vdW-DF2 gives HfPdAgAl (No. 216) a mean density of states in a window of roughly ±0.4 eV centred on E_F of 0.407 states/eV per atom. PBEsol gives a slab model of the (100) surface of Co3Si (about 8 Å thick, with rhodium in place of the outermost cobalt) a work function Φ of 5.02 eV. r²SCAN gives a (111)-oriented surface of Cr2Pt6B (No. 225) (slab thickness = 13.8 Å) a magnetic moment of 0.79 μB per atom. HSE06+D3(BJ) gives phosphorus substituting for sulfur (site 2 of 2) in TiSn4S2Se8 (No. 156) (on 1 of 6 sublattice sites) (remark: doubtful: it includes the strain energy of another functional's geometry) a substitutional energy of 2.27 eV. r²SCAN predicts that LuMoN3 (R3c) (remark: doubtful) has a reciprocal of the direction-averaged inverse hole effective mass of 1.880 m₀. OFR2 predicts that IrNiSi4 (No. 166) has a mean density of states in a window of roughly ±0.4 eV centred on E_F of 0.243 states/eV per atom. r²SCAN predicts that Cd3S2Te (No. 43) has a lattice parameter along the a axis of 8.629 angstrom, a lattice parameter b of 25.89 angstrom and a c lattice constant of 12.17 angstrom. EV93 gives a slab model of the (11-20) surface of LaAuCu2 (~9 Å thick, indexed on the ordered crystal's axes, outermost Au replaced by Ag) a mean density of states in a window of roughly ±0.2 eV centred on E_F of 0.627 states/eV per atom. r²SCAN gives a (311)-oriented surface of chromium (Cr) (No. 229) (slab thickness = 8.9 Å) a surface energy γ of 3.89 J/m^2. Measurements on Cr (Im-3m) find a mean surface energy of 2.3 J/m² (at the melting point). HSE03 gives W substituting for Cr in LaCrFeP2 (I-4m2) (1 in 5) a mean density of states in a window of roughly ±0.4 eV centred on E_F of 0.374 states/eV per atom, a spin polarisation in the vicinity of the Fermi level of 5.05 %, a net μ_spin per cell of 18.93 μ_B and a largest atomic spin magnetic moment of 2.282 μ_B. HSE06 gives a (001)-oriented surface of K5HBr4 (No. 139) (slab thickness = 16.0 Å) an ionization energy of 5.03 eV. PBEsol predicts that a neutral hafnium antisite on the antimony site in Hf5CuSb3 (No. 193) (36-atom supercell, referenced to the pure elements) has a ΔE_f of 1.97 eV. LDA predicts that a 2D form of CaSb2O4 (No. 12) (2-layer) has a conduction-band effective mass of 0.62 m₀. PBEsol predicts that titanium substituting for vanadium in L12 VRh3 (Ti doping level: 25%) has a mean density of states in a window of roughly ±0.4 eV centred on E_F of 0.708 states/eV per atom. rVV10 gives a neutral gallium antisite on the indium site (site 7 of 7) in In7GaSe6S2 (No. 156) (48-atom supercell, referenced to the pure elements) a ΔE_f of -0.13 eV. r²SCAN gives Ta8Rh (No. 139) a theoretical density of 16.40 g/cm3, a mean nearest-neighbour (NN) spacing of 2.816 angstrom, a lattice parameter along the a axis of 9.713 angstrom, a c lattice constant of 3.327 angstrom and an average distance d_avg from Ta to the 14 nearest atoms of 3.019 angstrom. r²SCAN gives Y2TaNb3Ge4 (No. 21) an E_f of -0.68 eV per atom. HSE06 predicts that nickel substituting for iridium (next to 6 Ir, 4 Mg and 4 Zr) in MgZr2Ir3 (No. 123) (on 1 of 12 sublattice sites) has a substitutional energy of 1.16 eV. LDA gives a neutral magnesium antisite on the aluminum site in Mg2Au4AgAl (No. 166) (32-atom host supercell) a mean density of states in a window of roughly ±0.4 eV centred on E_F of 0.261 states/eV per atom. HSE06 gives Sr2ZnAsBi (P21/m) a calculated largest gap near E_F of 0.644 eV and a calculated gap between the highest occupied and lowest unoccupied levels of 0.644 eV. PET-OMAD-S (machine-learned potential) gives phosphorus substituting for tellurium in Y4C2Te (No. 11) (on 1 of 4 sublattice sites) a substitutional energy of -0.17 eV. HSE06 predicts that a (110)-oriented surface of SrCa3Ge2 (No. 26) (slab thickness = 8.5 Å) has a calculated minimum direct band gap of 0.437 eV. HSE06 gives TlCoF6 (No. 148) a largest atomic spin magnetic moment of 3.320 μ_B. LDA gives gallium substituting for mercury (site 1 of 3) in MgCd3Hg3S7 (No. 1) (on 1 of 6 sublattice sites) (remark: doubtful: it includes the strain energy of another functional's geometry) a substitutional energy of -0.37 eV. r2SCAN+D3(BJ) predicts that a neutral vacancy on the lithium sublattice in Li2HfBr6 (No. 162) (27-atom host supercell) has a net μ_spin per cell of 0.982 μ_B and a largest atomic spin magnetic moment of 0.102 μ_B. HSE06 predicts that a (100)-oriented surface of Mg2AgGaSe4 (No. 121) (slab thickness = 11.9 Å) has a calculated electronic band gap of 1.90 eV. r²SCAN gives a (11-20)-oriented surface of SrYAu2Zn2 (No. 164) (slab thickness = 4.5 Å) a calculated electronic band gap of 0.00 eV. PBEsol predicts that Mg3Pd2Au4Zn3 (Imm2) has a mean density of states in a window of roughly ±0.4 eV centred on E_F of 0.292 states/eV per atom, a Voigt–Reuss–Hill shear modulus of 24.57 GPa, a VRH Young's modulus of 69.03 GPa, a maximum zone-centre vibrational frequency of the computational cell of 279.9 cm⁻¹, a Voigt-Reuss-Hill Poisson ratio ν_VRH of 0.405 and a polycrystalline longitudinal sound velocity of 3.695 km s⁻¹. LDA gives a neutral vacancy on the sulfur sublattice in W2SSeTe2 (No. 156) (24-atom supercell, referenced to the pure elements) (remark: doubtful: it includes the strain energy of another functional's geometry) a ΔE_f of 4.26 eV. HISS predicts that the (100) surface of Hf4RuRh3 (I4/mmm) (9.0 Å film) has a mean density of states in a window of roughly ±0.2 eV centred on E_F of 0.416 states/eV per atom. r²SCAN predicts that rhodium substituting for zirconium in rocksalt zirconium carbide (No. 225) (on 1 of 16 sublattice sites) has a lattice parameter along the a axis of 4.690 angstrom, an avg. dopant–NN distance (6 neighbors) of 2.351 angstrom and a volume change per atom of -1.375 %. revTPSS gives WPt3CuAg (No. 139) a mean density of states in a window of roughly ±0.4 eV centred on E_F of 0.627 states/eV per atom and a ΔH_mix relative to WPt3Cu2 (P4/mmm) and WPt3Ag2 (P4/mmm) of 31.72 meV per atom.